DFT results

compound; space group; case; method; remark; total Fermi surface area, summed over both spins [Å⁻²]; mean Fermi velocity vF [×10⁵ m/s]; density of states at the Fermi level [states/(eV atom)]
Al8Mo3; C2/m; -; TASK; "not checked against measurements; it has a gap in HSE06, so may be no metal"; 0.588; 2.62; 0.0288
rock-salt YS; -; -; RPBE; not checked against measurements; 29.9; 9.05; 0.489
tetragonal LuNi2Ge2; #139; -; LAK; not checked against measurements; 28.6; 5.50; 0.607
LiC6; P6/mmm; -; TASK; not checked against measurements; 24.5; 9.40; 0.150
Heusler Ru2NbAl; -; -; RPBE; "not checked against measurements; it has a gap in HSE06, so may be no metal"; 2.52; 3.86; 0.0624
Ta2N; P-3m1; -; RPBE; not checked against measurements; 29.9; 7.49; 0.381
BaAg5; P6/mmm; -; HSE06; not checked against measurements; 21.0; 8.90; 0.523
Ag; Fm-3m; -; RPBE; not checked against measurements; 34.3; 14.2; 0.285
tetragonal Pd5AgP; #123; -; r2SCAN+SOC; not checked against measurements; 23.1; 6.41; 0.379
tetragonal YCo2B2; #139; -; HSE06; not checked against measurements; 20.1; 6.79; 0.242
LiIrAl2; Fm-3m; -; LAK; not checked against measurements; 36.1; 9.12; 0.369
epsilon1-Cu3Ge; -; with b the longer of the a and b axes; r2SCAN; not checked against measurements; 32.1; 9.72; 0.263
Ti5Si3; P63/mcm; -; LAK; not checked against measurements; 13.8; 2.98; 0.462
CrB-type VB; Cmcm; -; r2SCAN+SOC; not checked against measurements; 22.7; 4.65; 0.286
cubic Ca; #229; -; LAK; "not checked against measurements; the lattice has imaginary phonons at 295 K in one or more functionals"; 28.5; 5.92; 1.38
C49 TiSi2; -; -; PBEsol; not checked against measurements; 14.4; 4.98; 0.266